Computed values

In5Al2As7 [P1, triclinic]
functional: r²SCAN
cell length a: 4.227 Å
lattice parameter b: 7.319 Å
lattice parameter c: 12.68 Å

La6CoTe2 [P31m, trigonal]
functional: GGA-PBEsol
cell length a: 8.680 Å
lattice parameter c: 3.936 Å

VNi3Se4 [P-43m, cubic], Mn-for-vanadium substitution (Mn_V), 1 of 4 replaced
functional: r²SCAN
cell length a: 5.409 Å
mean dopant–neighbour distance over the 4 closest atoms: 2.345 Å

NbVO5 [Pnma], Ge substituting for Nb, 1 in 4
functional: r²SCAN
cell length a: 11.78 Å
lattice parameter b: 5.486 Å
lattice parameter c: 6.886 Å
mean dopant–neighbour distance over the 6 closest atoms: 1.867 Å
atomic volume change ΔΩ/Ω_0: -3.622 %

BaMg4Ge2Si [P4/mmm, tetragonal]
functional: r²SCAN
cell length a: 4.622 Å
lattice parameter c: 8.713 Å

AgGa2Se4 [P-42m, tetragonal]
functional: r²SCAN
cell length a: 5.314 Å
lattice parameter c: 6.316 Å

Ru9Ir7 [P3m1, trigonal], Au-for-Ru substitution (Au_Ru) (site 8 of 9), doped with 3.7% gold
functional: r²SCAN
cell length a: 2.718 Å
lattice parameter c: 34.74 Å
mean dopant–neighbour distance over the 12 closest atoms: 2.741 Å
atomic volume change ΔΩ/Ω_0: 0.551 %

HfNb2P [Cmcm, orthorhombic], Ti-for-Hf substitution (Ti_Hf), 1 of 6 replaced
functional: r²SCAN
cell length a: 3.499 Å
lattice parameter b: 9.853 Å
lattice parameter c: 8.011 Å
mean dopant–neighbour distance over the 15 closest atoms: 3.112 Å
atomic volume change ΔΩ/Ω_0: -0.911 %

VCo7 [P-6m2, hexagonal]
functional: r²SCAN
remark: doubtful
cell length a: 4.994 Å
lattice parameter c: 4.020 Å

Fr3K2AgSb2 [R-3m, rhombohedral]
functional: r²SCAN
cell length a: 6.349 Å
lattice parameter c: 29.79 Å

LaPtBi [P63mc, hexagonal]
functional: r²SCAN
cell length a: 4.712 Å
lattice parameter c: 8.298 Å
volumetric mass density: 11.30 g/cm3
average nearest-neighbor distance ⟨d_NN⟩: 2.905 Å
closest atom–atom distance: 2.782 Å

SnSSe [F-43m, cubic], Br-for-S substitution (Br_S), 1 of 16 replaced
functional: r²SCAN
cell length a: 10.71 Å
mean dopant–neighbour distance over the 3 closest atoms: 2.912 Å
atomic volume change ΔΩ/Ω_0: 0.347 %

La2FeCoCGe2 [Cm, monoclinic]
functional: GGA-PBEsol
cell length a: 10.94 Å
lattice parameter b: 4.025 Å
lattice parameter c: 7.117 Å
volumetric mass density: 7.383 g/cm3
average nearest-neighbor distance ⟨d_NN⟩: 2.199 Å
lattice angle β of the conventional cell: 127.9 °

Ti2N2S [P63/mmc], Sb substituting for S, 1 in 6
functional: r²SCAN
cell length a: 3.397 Å
lattice parameter c: 12.49 Å
mean dopant–neighbour distance over the 12 closest atoms: 2.955 Å
atomic volume change ΔΩ/Ω_0: 3.428 %

Mn2FeAl [Fm-3m, cubic]
functional: GGA-PBEsol
remark: not the ground state
cell length a: 5.788 Å
volumetric mass density: 6.603 g/cm3
average nearest-neighbor distance ⟨d_NN⟩: 2.506 Å
avg. distance from Fe to its 8 NNs: 2.506 Å

scheelite-type BaWO4, Mn-for-W substitution (Mn_W), 1 of 4 replaced
functional: r²SCAN
cell length a: 5.580 Å
lattice parameter c: 12.80 Å
mean dopant–neighbour distance over the 4 closest atoms: 1.645 Å
atomic volume change ΔΩ/Ω_0: -1.337 %

ZrPtSi [P63mc, hexagonal]
functional: r²SCAN
cell length a: 4.219 Å
lattice parameter c: 6.693 Å
volumetric mass density: 10.12 g/cm3
average nearest-neighbor distance ⟨d_NN⟩: 2.583 Å
closest atom–atom distance: 2.515 Å

PdAu2Cu2Zn2 [C2/m, monoclinic], In-for-Zn substitution (In_Zn), 1 of 8 replaced
functional: r²SCAN
cell length a: 8.612 Å
lattice parameter b: 3.762 Å
lattice parameter c: 6.398 Å
mean dopant–neighbour distance over the 12 closest atoms: 2.791 Å
atomic volume change ΔΩ/Ω_0: 1.782 %

Sr2AlNbO6 [I4/m]
functional: GGA-PBEsol
cell length a: 5.486 Å
lattice parameter c: 7.774 Å

Hf3IrAu2Al3 [P31m, trigonal]
functional: r²SCAN
cell length a: 6.708 Å
lattice parameter c: 4.099 Å

Hf2Ta2S3Se5 [Pm, monoclinic]
functional: r²SCAN+D3(BJ)
cell length a: 6.124 Å
lattice parameter b: 3.559 Å
lattice parameter c: 12.35 Å
volumetric mass density: 7.463 g/cm3
average nearest-neighbor distance ⟨d_NN⟩: 2.549 Å
lattice angle β of the conventional cell: 90.13 °

Pd3Sb2 [Ibam, orthorhombic]
functional: r²SCAN
cell length a: 6.601 Å
lattice parameter b: 10.91 Å
lattice parameter c: 5.314 Å
volumetric mass density: 9.764 g/cm3
average nearest-neighbor distance ⟨d_NN⟩: 2.643 Å
closest atom–atom distance: 2.640 Å

TiV3C2P2 [P3m1, trigonal], S-for-P substitution (S_P) (next to 3 Ti and 3 V), 1 of 8 replaced
functional: r²SCAN
cell length a: 3.101 Å
lattice parameter c: 10.93 Å
mean dopant–neighbour distance over the 6 closest atoms: 2.466 Å
atomic volume change ΔΩ/Ω_0: 0.074 %

SrGeN2 [I-42d, tetragonal]
functional: r²SCAN
cell length a: 5.657 Å
lattice parameter c: 7.192 Å

BaMgZnGa2 [I-4m2], Al substituting for Ga, 10% Al
functional: r²SCAN
cell length a: 4.592 Å
lattice parameter c: 11.29 Å
mean dopant–neighbour distance over the 5 closest atoms: 2.742 Å
atomic volume change ΔΩ/Ω_0: 0.531 %

La2RhPtZn4 [Amm2, orthorhombic]
functional: r²SCAN
cell length a: 7.742 Å
lattice parameter b: 4.119 Å
lattice parameter c: 10.01 Å

Mg5Zn [P4/mmm, tetragonal]
functional: r²SCAN
cell length a: 3.162 Å
lattice parameter c: 12.57 Å
volumetric mass density: 2.470 g/cm3
average nearest-neighbor distance ⟨d_NN⟩: 2.998 Å
closest atom–atom distance: 2.835 Å

LuNbN2 [P63/mmc]
functional: r²SCAN
cell length a: 3.149 Å
lattice parameter c: 10.90 Å

Ca2InGaN2 [P4mm, tetragonal], Y-for-Ca substitution (Y_Ca) (site 1 of 2), 1 of 8 replaced
functional: r²SCAN
cell length a: 3.613 Å
lattice parameter c: 7.769 Å
mean dopant–neighbour distance over the 5 closest atoms: 2.434 Å
atomic volume change ΔΩ/Ω_0: -0.764 %

NbCo4Al5 [P4/mmm, tetragonal]
functional: r²SCAN
cell length a: 2.830 Å
lattice parameter c: 15.36 Å
volumetric mass density: 6.254 g/cm3
average nearest-neighbor distance ⟨d_NN⟩: 2.484 Å
closest atom–atom distance: 2.442 Å

Te [P212121, orthorhombic], Sb at a substitutional site (Sb_Te) (site 2 of 4), 1 of 32 replaced
functional: r²SCAN
cell length a: 7.558 Å
lattice parameter b: 8.554 Å
lattice parameter c: 9.601 Å
mean dopant–neighbour distance over the 3 closest atoms: 2.966 Å
atomic volume change ΔΩ/Ω_0: -1.349 %

CaAuGa6 [P4/mmm, tetragonal], Cu-for-Au substitution (Cu_Au), 1 of 4 replaced
functional: r²SCAN
cell length a: 4.393 Å
lattice parameter c: 7.963 Å
mean dopant–neighbour distance over the 8 closest atoms: 2.507 Å
atomic volume change ΔΩ/Ω_0: -1.381 %